DFT results

1. titanium silicon carbide (P6₃/mmc), Co at an interstitial site: r2SCAN (remark: not checked against measurements) solution energy (against bulk Co) 0.55 eV
2. interstitial Ru in amorphous Ta₂O₅, q = +4 e, Fermi level in mid-gap, arithmetic mean over the global-minimum sites of the cells: PBEsol on r2SCAN geometries (remark: not checked against measurements; a learned potential made the glass) solution energy (against bulk Ru) 1.88 eV, solution energy (against a free Ru atom) -5.88 eV
3. rhodium aluminide (Pm3̄m), Cl at an interstitial site, lowest-energy site, Cl coordinated by 2 Al and 4 Rh, relative to gas-phase Cl₂: RPBE on rescaled r2SCAN geometries (remark: not checked against measurements; the small cell strains the interstitial, raising its energy) solution energy (without zero-point energy) 6.82 eV, solution energy (with zero-point energy from r2SCAN) 6.88 eV
4. trigonally bonded (sp²) a-BN, one H2 molecule, lowest-energy solute site in one amorphous cell, centred 2.99 Å from the nearest atom of the solute-free host, minimum solute–host separation r(H–B) = 2.95 Å: PBE0-D3(BJ) on r2SCAN+rVV10 geometries (remark: not checked against measurements; the glass is a bond-switching model; for the intact gas, which may also react with the glass) solution energy (from the free gas, negative if bound) -0.19 eV
5. extra Sb atom in organosilicate low-k glass (SiCOH) with one methyl group bonded to each Si, q = +1 e, Fermi level in mid-gap, arithmetic mean over the global-minimum sites of the cells: PBEsol on r2SCAN geometries (remark: not checked against measurements; the glass is a bond-switching model) solution energy (against bulk Sb) 2.98 eV, solution energy (against a free Sb atom) -0.12 eV
6. ZrN (Fm-3m), Sn on N's site, rich limits set by the pure elements or spontaneous vacancies, ignoring other compounds: RPBE on r2SCAN geometries (remark: not checked against measurements) solution energy (Zr-rich, Sn from bulk Sn) 6.64 eV, solution energy (N-rich, Sn from bulk Sn) 8.61 eV
7. nickel monosilicide (Pnma), bound H–vacancy pair, with the vacancy on the Ni site,, H adjacent to 1 Ni and 1 Si, including the cost of creating the Ni vacancy, relative to gas-phase H₂ and pure nickel: PBEsol on rescaled r2SCAN geometries (remark: not checked against measurements) solution energy (without zero-point energy) 2.58 eV, solution energy (with zero-point energy from r2SCAN) 2.63 eV
8. AlSc (Pm3̄m), O at an interstitial site, lowest-energy site, O coordinated by 2 Al and 4 Sc, relative to gas-phase O₂: PBEsol on rescaled r2SCAN geometries (remark: not checked against measurements) solution energy (without zero-point energy) -4.75 eV, solution energy (with zero-point energy from r2SCAN) -4.73 eV
9. platinum (Fm3̄m), Cl–vacancy complex, Cl coordinated by 9 Pt, vacancy formation energy included, Cl from HCl releasing H₂: RPBE on rescaled r2SCAN geometries (remark: not checked against measurements; run without spin, though r2SCAN would give the crystal moments) solution energy (without zero-point energy) 3.75 eV, solution energy (with zero-point energy from r2SCAN) 3.74 eV
10. extra Bi atom in organosilicate glass (SiCOH), CH₂ bridge fraction 25%, charge state q = 0, lowest-energy site per supercell, averaged over supercells: PBEsol on r2SCAN geometries (remark: not checked against measurements; the glass is a bond-switching model) solution energy (against bulk Bi) 2.70 eV, solution energy (against a free Bi atom) -0.20 eV
11. titanium diboride (P6/mmm), Cu at the Ti position: PBEsol on r2SCAN geometries (remark: not checked against measurements; may not be converged with the cell's size) solution energy (against bulk Cu and bulk Ti) 5.20 eV
12. W (Im-3m), Ni on W's site: r2SCAN (remark: not checked against measurements) solution energy (against bulk Ni) 1.26 eV
13. interstitial Ga atom in organosilicate glass (SiCOH) with one methyl per three Si atoms, q = +1 e, Fermi level in mid-gap, arithmetic mean over the global-minimum sites of the cells: HSE06 on r2SCAN geometries (remark: not checked against measurements; the glass is a bond-switching model) solution energy (against a free Ga atom) -1.59 eV
14. titanium trialuminide (I4/mmm), bound C–vacancy pair, with the vacancy on the Al site,, the lowest of the inequivalent Al sites, C next to 2 Ti and 3 Al, including the vacancy's formation, C taken from diamond, removed Al referred to the pure element: PBEsol on rescaled r2SCAN geometries (remark: not checked against measurements) solution energy (without zero-point energy) 2.50 eV
15. interstitial Sb in amorphous SiO₂, q = -1 e, Fermi level in mid-gap, arithmetic mean over the global-minimum sites of the cells: PBEsol on r2SCAN geometries (remark: not checked against measurements; a learned potential made the glass) solution energy (against bulk Sb) 4.49 eV, solution energy (against a free Sb atom) 1.39 eV
16. dimolybdenum nitride (I4₁/amd), Ti at an interstitial site: optB86b-vdW on r2SCAN geometries (remark: not checked against measurements; the host's order may not be its lowest; the perfect host can distort, which makes this less sure; a lower, rearranged form of the interstitial may be missing) solution energy (against bulk Ti) 4.39 eV